First-principles data

compound, space group, case, method, calculated electronic band gap [eV], measured
potassium iodide (KI), Fm-3m, keeping the RbI lattice, PBE0@PBE, 5.42, "unstrained KI (B1 (NaCl-type), Fm-3m): band gap = 6.2 eV"
Al2PAs, P-4m2, +3% biaxial strain in the (001) plane, GW (G0W0@PBEsol), 1.72, -
Be2C, Fm-3m, "+1.6% uniaxial strain along [111], other dimensions held", rSCAN, 1.51, -
Cd4SeS3, P-43m, -, GGA-PBEsol, 0.84, -